First-principles data

We ran r2SCAN+rVV10 on a single Ti adatom on β-Si3N4(10-10) with 4.5 NH2 and 4.5 NH per nm² (unreacted on the surface) (remark: this method missed its lab check; may include a change of the surface itself) and found that its binding energy against the free atom (positive if bound) is 1.47 eV.
We ran r²SCAN on a substitutional B impurity at the In site paired with a H interstitial in ZB indium monophosphide (charge +1, C3v symmetry, local vibrational mode: the 7th highest of 10, mostly of atoms other than the defect's H and B, 2-fold degenerate, in a phonon gap) and found that its share of the mode's kinetic energy (on a P 1.97 Å from the defect's B, the highest in share of 3 such) is 0.31, its share of the mode's kinetic energy (on a P 1.97 Å from the defect's B, the 2nd highest in share of 3 such) is 0.29 and its share of the mode's kinetic energy (on a P 1.97 Å from the defect's B, the 3rd highest in share of 3 such) is 0.26.
When the reaction Li* + F* + Htfac(g) → Li(tfac)* + HF(g) (tfac = trifluoroacetylacetonate) at a top Li atom (originally bonded to 5 F) on (100)-oriented LiF surface (lateral cell area of 1.18 nm²) is calculated with ωB97M-V//r2SCAN+rVV10 (remark: not checked against measurements), the reaction energy of the ligand's uptake is 0.80 eV.
When a Br atom (in Br3Ti; bonded to Ti; accepting an H bond from O) of the adsorbed product of the step O-H* + TiBr4 → O-TiBr3* + HBr on hydroxylated (001) surface of anatase TiO2 with 4.7 terminal OH groups per nm² (at a coverage of 0.78/nm²) is calculated with HSE06 ΔSCF on r2SCAN+rVV10 geometries (remark: its lab check passed, but had no case like this; the real surface's full reconstruction is left out; the product may have lower forms), the core-level Br 3d5/2 binding energy (from the vacuum level of the adsorbate-free surface, calibrated to one measured line) is 74.66 eV.